{"formula": "In5N3As2", "sg": "R-3m", "xc": "PET-OMat-S (machine-learned potential)", "K_0 [GPa]": 96}
{"formula": "monoclinic Sb2OSTe", "sg": "C2/m, monoclinic", "xc": "rev-vdW-DF2", "K_0 [GPa]": 27}
{"formula": "cubic Hf6Al2N", "sg": "Fm-3m, cubic", "xc": "PBEsol", "K_0 [GPa]": 138}
{"formula": "SrCoRuGe2", "sg": "I-4m2", "xc": "PET-OMat-S (machine-learned potential)", "K_0 [GPa]": 74}